1. Si–O bond cleavage by aqueous H2PO4⁻ in the low-k organosilicate cluster model Si(CH3)2(OH)-OSiH3, plus 3 explicit H2O, etchant conc. 1 M, proceeding associatively: LC-ωPBE-D3(BJ)/SMD//B3LYP-D4 (remark: this method missed its lab check; in ωB97M-V/SMD it lies below a neighboring minimum, so is no barrier from that side) ΔG_TS1 referenced to the separate reactants (Si–O bond making and H transfer, T = 25 °C) 86.2 kJ/mol
2. dissociation step *CH2NH2 → *CH2 + *NH2 on the (110) facet of RuAl terminated by both Al and Ru: optB88-vdW//rev-vdW-DF2 (remark: not checked against measurements) ΔEr (each adsorbed species calculated separately) -0.24 eV
3. reaction SiHC(CH3)(NCH3)2* → Me-amd* + SiH* on Ni(111), Me-amd: N,N'-dimethylacetamidinate: rev-vdW-DF2 (remark: this method missed its lab check) activation energy from the adsorbed reactant 0.01 eV
4. pristine monoclinic ZrO2(-111), Ta atom (bonded to 5 Cl, and to O of the surface) of intact adsorbed TaCl5, surface concentration Γ = 0.75 nm⁻²: PBEsol ΔSCF on r2SCAN+rVV10 geometries (remark: not checked against measurements; less sure for a transition metal in a compound) Ta 4f7/2 core-level shift with respect to Ta bound to 5 Cl atoms in gaseous TaCl5 -1.94 eV
5. SiO2-on-silicon system with (001) substrate orientation, O atom (bonded to 1 Si at 1.60 Å and 1 Al at 1.68 Å with an angle of 121°; bonded to the added Al; 4.3 Å into the amorphous SiO2 from the interface) at a Si dangling bond (backed by three O) with Al in place of the Si (charge 0; 3.2 Å into the amorphous SiO2 from the interface) in a stack: r2SCAN ΔSCF on HSE06 geometries (remark: atoms' shifts narrowly missed their lab check; one small model of the interface) change in the same atom's O 1s binding energy on introducing the defect -0.45 eV
6. hydroxylated α-cristobalite SiO2(101) with 4.9 single silanols per nm², reaction O-H* + Fe(acac)3 → O-Fe(acac)2* + Hacac (first ligand exchange), surface supercell of 1.63 nm²: r2SCAN+rVV10 formed Fe-O bond length in the final state (FS) 1.85 Å
7. amorphous Ga-Zn oxide (Ga:Zn = 1:2), O atom (bonded to 2 Ga and 2 Zn; 3.86 Å from the defect) at interstitial H (charge +1; as a hydroxyl; nearest metals Zn at 2.5 Å, Ga at 2.5 Å, Zn at 2.6 Å, Zn at 2.9 Å and Zn at 3.1 Å): HSE06 on r2SCAN geometries (remark: such values missed their lab check; a learned potential made the glass) electric quadrupole coupling constant C_Q of the O-17 nucleus -3.46 MHz
8. the third transition state in the aqueous cleavage of the Si-O bond of Si(OSiH3)(OH)2-OSiH3 (a cluster model of SiO2) by water, 6 further explicit waters, in pure water, associative path; at this point: Si-O breaks: ωB97M-V/SMD//B3LYP-D4 Si–O(leaving group) Wiberg bond index 0.23, net atomic charge of the silicon centre from intrinsic atomic orbitals 1.90 e, q_IAO(leaving O) -0.87 e
9. monoclinic HfO2 (P21/c), Nb on Hf's site next to Si on Hf's site, net spin 1 μB at charge -2 and 2 μB at charge -3: DD-r2SCAN + one-dimensional multiphonon theory with HSE06 coupling (remark: may be a broken-symmetry spin state; the pair isn't bound at some charges; such values missed their lab check badly, and real capture can be far faster) σn (direct multiphonon, 300 K, q = -2) 1.4e-18 cm²
10. F-terminated m-ZrO2(-111) (18.0 F nm⁻²), reaction Zr(THF)2* + 4 F* → Zr vacancy + ZrF4(THF)2(g) at a top Zr atom (originally bonded to 6 F; already out on the surface, 6.4 Å from its lattice site), rebuilt surface, 1.33 nm² simulation cell: r2SCAN+rVV10 (remark: not checked against measurements; the last uptake includes an O atom's return to its site; the surface has many rebuilt forms, and lower ones may exist; the surface is metastable, as it has a lower form) desorption energy of the volatile etch product 3.88 eV
11. the reaction SiCl4* → SiCl3* + Cl* on Si-terminated C54-TiSi2(111) precovered with 17.6 Ti per nm², 1.36 nm² cell: optB88-vdW//rev-vdW-DF2 (remark: the same calculation in rev-vdW-DF2 missed its lab check on clean surfaces' barriers; no saddle, as the path falls straight to the products; a reactant or product has no intact minimum; further bonds break past the saddle) maximum energy along the proposed reaction path, relative to the gas-phase reactant -0.68 eV
12. beta-Ga2O3 (C2/m), Mn on Ga's site, charge -1, spin 5/2, on the Ga site with 6 O at a mean 2.00 Å, about Cs symmetry, nucleus: Ga with 4 O at 1.84 Å, 3.49 Å from the atom with the most spin, mean of 2 alike: HSE06 (remark: the isotropic part lacks core polarization) smallest-magnitude principal value of the ⁶⁹Ga hyperfine tensor 2.80 MHz, intermediate-magnitude principal value of the ⁶⁹Ga hyperfine tensor 3.25 MHz, principal value of A(⁶⁹Ga) with the greatest magnitude 4.18 MHz
13. reaction Ir(MeCp)(cod)* → Ir(cod)* + (MeCp)* on Ir(111) precovered with 5.6 CO per nm², 1.61 nm² cell, cod: 1,5-cyclooctadiene: harmonic transition-state theory on optB88-vdW//rev-vdW-DF2 (remark: the same calculation in rev-vdW-DF2 missed its lab check on clean surfaces' barriers; DFT didn't follow the whole path; may be too fast, as any rise to the separated fragments isn't counted) 200 °C forward rate constant, log10(k/s⁻¹) 0.2, 300 °C forward rate constant, log10(k/s⁻¹) 2.4, 400 °C forward rate constant, log10(k/s⁻¹) 3.9, decadic logarithm of the reactive sticking coefficient at 300 °C in the absence of blocking by the layer -5.0
14. Cr at the symmetric [1-100] tilt grain boundary with (11-22) boundary plane in hcp Ru, solute concentration at the boundary of 1 atom/0.95 nm²: r2SCAN (remark: not checked against measurements; the host has moments that may be an artifact) E(solute at its most stable site on either fracture surface) − E(solute on a substitutional site in bulk Ru) -0.47 eV
15. ZrN (#225), free-standing [110] nanowire (d = 1.07 nm), 24 atoms per unit cell, composition Zr12N12, T = 300 K, transport along the wire axis: RPBE on rescaled r2SCAN geometries (remark: not checked against measurements) ballistic conductance 5.38 G₀, ballistic Landauer conductance per cross-sectional area G/A 0.462 ×10¹⁵ S/m², bulk-normalized ballistic conductance per area 0.415, relative conductivity σ/σ_bulk (constant-τ approximation, same τ for both) 0.184, max(Gup, G_down)/G_total in the ballistic limit 50 %
16. clean rutile SnO2(110), ordered monolayer of the carboxylic acid C12H25NO2 (R-COOH → RCOO* + H*, R = 11-aminoundecyl, H* on a surface anion), 4.66 × 10¹⁴ molecules/cm², 2 per cell: rev-vdW-DF2 (remark: sensitive to the slab's thickness; not every molecule is bonded to the surface; protons moved, so the layer isn't quite the equation's product) count of tail torsion angles in the gauche state 0 per cell, mean count of surface attachment bonds 1 per molecule, average O(molecule)–Sn(surface) bond distance 2.17 Å
17. near-interface oxygen vacancy in the Al2O3/In-terminated InP(001) stack, 1.1 Å into the amorphous Al2O3 from interface 1, the upper cation-terminated (001) face of InP against Al2O3, at a site bonded to 2 Al + 1 In: HSE06 (remark: one site in one model; a lower structure may be missing; this method missed its lab check) E(+2/+1) − EV, with EV of InP 0.97 eV, distance below the InP CBM of the Fermi level at which charge states +2 and +1 have equal formation energy 0.35 eV, trap energy ET − EV for the +2/+1 transition, with respect to the a-Al2O3 valence band 2.63 eV, (+2/+1) charge transition level below the CBM of amorphous Al2O3 2.81 eV
18. amorphous multicomponent oxide with In, Ga and Zn cations in a mole ratio of 2:3:1, O atom (bonded to 4 In at 2.11 to 2.32 Å), defect-free quenched configuration #5: LAK on r2SCAN geometries (remark: such values missed their lab check; a learned potential made the glass) electric quadrupole coupling constant C_Q of the O-17 nucleus 4.19 MHz
19. acetic acid adsorbed on bare 4H-SiC(11-20), adsorbed without dissociation, 0.93/nm²: r2SCAN+rVV10 (remark: at best metastable, as a reacted form is lower in r2SCAN+rVV10) shortest O-Si bond length between adsorbate and surface 1.69 Å, minimum C_ads–C_surf bond length 1.59 Å, largest-magnitude change in C-O bond length on adsorption (signed) 0.192 Å, largest change in C-C bond length on adsorption 0.019 Å, largest-magnitude change in C-H bond length on adsorption (signed) 0.011 Å
20. the reaction HCOOH* → HCOO* + H* on Mo(110) precovered with 2.7 N(CH3)2 per nm², 1.12 nm² cell: rev-vdW-DF2 (remark: this method missed its lab check on clean surfaces' barriers; any barrier to entering the layer is left out) ETS − E(gas-phase reactant) -1.21 eV
21. CH3O(ads) → CH3(ads) + O(ads) on Al/Cu-terminated θ-CuAl2(101): r2SCAN+rVV10//rev-vdW-DF2 (remark: not checked against measurements) ΔEr (each adsorbed species calculated separately) -1.45 eV
22. reaction of Si(CH3)(NH2)2(NHSiH3) with H2O2 in water to give Si(CH3)(NH2)2(OOH) and SiH3(NH2), in pure water, 1 M undissociated molecules, continuum solvation only: r2SCAN-D4/SMD//B3LYP-D4 (remark: checked against only a few measurements) ΔG of reaction (25 °C) -33.0 kJ/mol
23. wurtzite AlN (P63mc), Ti on Al's site next to Zr on Al's site, charge +1, spin 1/2, about Cs symmetry, nucleus: N with 2 Al at 1.87 Å, 1 Zr at 2.03 Å and 1 Ti at 2.07 Å, 2.07 Å from the atom with the most spin: HSE06 isotropic hyperfine parameter A_iso of ¹⁴N -3.56 MHz, dipolar hyperfine coupling T of ¹⁴N (A∥ = A_iso + 2T) 1.69 MHz, CQ(¹⁴N) -1.06 MHz, nuclear quadrupole coupling asymmetry η 0.25, net spin within the atom's Voronoi cell 0.036 electrons, s-projected spin magnetization within the atom's PAW sphere -0.001 electrons
24. Mo3Al (#223), boron trapped by the molybdenum vacancy, B in a 11Mo+1Al shell, one Al atom on an Mo site, vacancy-formation cost included, α-rhombohedral B and elemental Mo as reservoirs: r2SCAN (remark: not checked against measurements) solution energy E_sol excluding zero-point energy 2.60 eV
25. solid Cr(C11H10)(CO)3 (C11H10 has SMILES C1=CC2CC1c1ccccc12), molecular crystal, space group Pna2_1, Z = 4: rev-vdW-DF2 (remark: this method missed its lab check on differences between like compounds; this functional's sublimation energies depend on the pseudopotentials) ΔE_sub (static, no vibrations) 116.0 kJ/mol, solid-to-gas enthalpy change at 298 K 110.0 kJ/mol, negative of the intermolecular lattice energy 119.0 kJ/mol, energy change on relaxing an isolated molecule from its crystal geometry -3.0 kJ/mol
26. gas-phase reaction MoO2(NH2)Br + NH3 → MoO2(NH2)2 + HBr: r2SCAN-D4//ωB97X-D3(BJ) (remark: the same calculation in ωB97M-V missed its lab check on activation energies; the saddle lies below the separated products) H(TS) − H(separated reactants) at 298 K on the singlet (S = 0) surface 42.5 kJ/mol
27. excess sulfur atom in a-WN, one cell, ground-state site, nearby W at 2.33, 2.39, 2.46 and 2.68 Å: r2SCAN (remark: a most stable site has a host atom moved to another place, and a lower one may have been missed; a learned potential made the glass) q_Bader(S) -0.91 e, approximate partial atomic volume of sulfur 6.6 Å^3, maximum host-atom displacement (N atom) 1.58 Å
28. polar orthorhombic (Pca21) Hf0.5Zr0.5O2 with Ca on 6.25% of the cation sites and compensating vacancies on 3.12% of the O sites, (111) layer, -2% biaxial strain, one quasi-random Hf15Zr15Ca2O62 structure, lowest polarization-inversion path found with no constraint on the path, 32 formula units: PBEsol (remark: not checked against measurements) ΔEsw (switching barrier) 19.9 meV per formula unit
29. aqueous cleavage of the Si-H bond of Si-H at a corner of a ten-atom cage cut from silicon and capped with H, as on a (111) face (a cluster model of silicon) by water (helped by H3PO4), plus 3 explicit H2O, etchant conc. 1 M, proceeding associatively: LC-ωPBE-D3(BJ)/SMD//B3LYP-D4 (remark: this method missed its lab check) ΔG‡(25 °C, largest rise from reactants or any earlier minimum) 162.6 kJ/mol, log10 of the Eyring rate constant per bond (s⁻¹) at 25 °C and 1 M etchant -15.7
30. amorphous multicomponent oxide with In, Ga and Zn cations in a mole ratio of 1:3:6, O atom (bonded to 2 Ga and 1 Zn; 3.13 Å from the defect) at an O vacancy holding one H (charge -1; as H on metal; the missing O was bonded to 2 Ga and 2 Zn; nearest metals Zn at 1.8 Å, Zn at 2.2 Å, Ga at 2.7 Å, Ga at 3.1 Å and Ga at 3.4 Å): HSE06 on r2SCAN geometries (remark: such values missed their lab check; a learned potential made the glass; it may ionize in a larger cell; metals trap two of the electrons, and in HSE06 such forms are almost never as stable as charge +1) electric quadrupole coupling constant C_Q of the O-17 nucleus 5.14 MHz
31. wurtzite-type Al0.67Sc0.33N(0001) capacitor with Ti-terminated TiN(111) electrodes at zero bias, 8 cation planes thick, ordered alloy with zigzag chains of the rarer cation, rock-salt TiN strained to fit the film, abrupt single-domain model, with Mo in place of the metal of the electrode's first plane at its top interface, at the top electrode: LDA on r2SCAN+rVV10 geometries (remark: the same calculation in r2SCAN+rVV10 missed its lab check; the electrode is strained by up to 5.6%; an electrode reconstructed; includes any change in the interface's bonding) ΔφBn on switching P from pointing toward the electrode to pointing away from it -0.71 eV
32. a-InZnO (In:Zn = 1:2), O atom (bonded to 2 In and 2 Zn; 2.42 Å from the defect) at an O vacancy (charge +2; the missing O was bonded to 2 In and 2 Zn; nearest metals Zn at 2.1 Å, Zn at 2.3 Å, In at 2.4 Å, In at 2.4 Å and Zn at 2.8 Å): r2SCAN (remark: not checked against measurements; a learned potential made the glass; includes a lasting rearrangement of the glass; without the cell's charged background, about 0.2 eV higher per unit of positive charge; with the core hole its sign may differ) O 1s BE shift (initial state only) vs. mean O BE of the defect-free film 0.03 eV, initial-state chemical shift of the O 1s XPS binding energy from the same atom's defect-free value 0.17 eV